HSE06 run on PbFCl-type lanthanum fluorosulfide finished: theoretical E_gap = 2.41 eV [experiment: optical gap 3.0 eV (tetragonal, PbFCl type, diffuse reflectance)]
HSE06 run on GaPO2S2 (space group P1, No. 1) finished: theoretical E_gap = 4.32 eV
HSE06 run on Ba2SnRuO6 (space group Fm-3m, No. 225) finished: theoretical E_gap = 1.09 eV
r2SCAN run on K3MgPu2O9 (space group P-3m1) finished: theoretical E_gap = 0.52 eV
r2SCAN+rVV10 run on C6H4N2O10Zn (space group C2/c) finished: theoretical E_gap = 2.23 eV
HSE06 run on BaYAgTe2Se (space group C2/m) finished: theoretical E_gap = 1.37 eV
r2SCAN run on Zr2FeGa8 (space group P4/mmm) finished: theoretical E_gap = 0.00 eV
HSE06 run on ZrVO4 (space group P2/c) finished: theoretical E_gap = 2.93 eV
r2SCAN+rVV10 run on C10H6Cl2N2S2 (space group P-1, No. 2) finished: theoretical E_gap = 2.53 eV
HSE06 run on RbMnZrSe3 (space group Cmcm, No. 63) finished: theoretical E_gap = 0.00 eV
HSE06 run on KNpVBr6 (space group P-31c, No. 163) finished: theoretical E_gap = 3.75 eV
HSE06 run on NaTl(SO4)2 (space group C2/m) finished: theoretical E_gap = 3.72 eV
r2SCAN run on Hf2Se3 (space group C2/m, No. 12) finished: theoretical E_gap = 0.00 eV
HSE06 run on SrLa2H8 (space group Immm) finished: theoretical E_gap = 2.13 eV
HSE06 run on Ni2TiGe (space group P63/mmc, No. 194) finished: theoretical E_gap = 0.00 eV
HSE06 run on GeIrO4 (space group Cmmm) finished: theoretical E_gap = 0.66 eV